[r2SCAN+rVV10] intermetallic Mg3Y3RhPd2 (space group P31m, no. 157), neutral boron at an interstitial site (B_i), 27-atom cell: density of electronic states g(E) within roughly 0.4 eV on either side of the Fermi level = 0.642 states/eV per atom
[SOGGA] intermetallic Ti3RuPd4 (space group P4/mmm, no. 123), neutral titanium antisite on the ruthenium site (Ti_Ru), 32-atom cell: density of electronic states g(E) within roughly 0.4 eV on either side of the Fermi level = 0.723 states/eV per atom